Simulation summary

Task: estimate the HSE12s result for trigonal Mg₆Pd₂Cu(112̄0) surface (P3̄m1) (slab thickness = 4.6 Å) (remark: doubtful: it includes the strain energy of another functional's geometry).
Answer: E_surf 0.79 J m⁻²

Q: What does WC give for trigonal MgHgBeS₃(112̄0) surface (P3m1) (slab thickness = 5.8 Å) (remark: doubtful: it includes the strain energy of another functional's geometry)?
A: The E_surf is 0.46 J m⁻².

Task: estimate the r2SCAN result for tetragonal Sr₂TaO₄(100) surface (I4/mmm) (slab thickness = 8.0 Å).
Answer: E_surf 1.00 J m⁻²

Task: estimate the HSE06 result for tetragonal Ag₂InBS₄(100) surface (I4̄) (slab thickness = 8.3 Å).
Answer: E_surf 0.62 J m⁻²

Q: What does PET-OMat-S (machine-learned potential) give for trigonal La₂Fe₃(101̄0) surface (P3̄m1) (slab thickness = 10.5 Å)?
A: The E_surf is 1.11 J m⁻².

Task: estimate the HSE12s result for cubic MoCr(110) surface (Pm3̄m) (slab thickness = 8.4 Å) (remark: doubtful: it includes the strain energy of another functional's geometry).
Answer: E_surf 3.66 J m⁻²

Q: What does PET-OMat-S (machine-learned potential) give for a (100)-oriented surface of tetragonal ytterbium orthovanadate (YbVO₄) (I4₁/amd) (slab thickness = 7.0 Å)?
A: The E_surf is 0.52 J m⁻².

Q: What does r2SCAN give for the (001) surface of MoPt6Ni5 (Immm) (11.4 Å film) (remark: doubtful)?
A: The E_surf is 2.19 J m⁻².

Task: estimate the optPBE-vdW result for tetragonal Ni₄Zn(110) surface (I4/m) (slab thickness = 11.8 Å) (remark: doubtful: it includes the strain energy of another functional's geometry).
Answer: E_surf 2.41 J m⁻²

Q: What does PET-OMat-S (machine-learned potential) give for tetragonal IrNi(100) surface (I4₁/amd) (slab thickness = 3.6 Å)?
A: The E_surf is 2.40 J m⁻².

Q: What does r2SCAN give for trigonal BaCaZn₂Ge₂(112̄0) surface (P3̄m1) (slab thickness = 8.7 Å) (remark: doubtful: it includes the strain energy of another functional's geometry)?
A: The E_surf is 0.84 J m⁻².

Q: What does SevenNet-l3i5 (machine-learned potential) give for the (001) surface of Bi3GaO6 (P21/c) (4.1 Å film) (remark: doubtful: the cell's symmetry or starting geometry may have kept it from a lower structure)?
A: The E_surf is 0.68 J m⁻².

Q: What does MS1 give for the (11-20) surface of Pb2CdSeTe2 (P3m1) (4.4 Å film) (remark: doubtful: it includes the strain energy of another functional's geometry)?
A: The E_surf is 0.13 J m⁻².

Task: estimate the EAM (force field) result for orthorhombic TiNi₂Cu(001) surface (Pmmn) (slab thickness = 13.1 Å).
Answer: E_surf 1.74 J m⁻²

Task: estimate the PBEsol result for tetragonal Ba₂TaS₂Se₂(100) surface (I4/mmm) (slab thickness = 4.8 Å).
Answer: E_surf 0.52 J m⁻²

Q: What does vdW-DF-C09 give for hexagonal Nb₂PdAl₃(101̄0) surface (P6₃/mmc) (slab thickness = 13.5 Å) (remark: doubtful: it includes the strain energy of another functional's geometry)?
A: The E_surf is 2.45 J m⁻².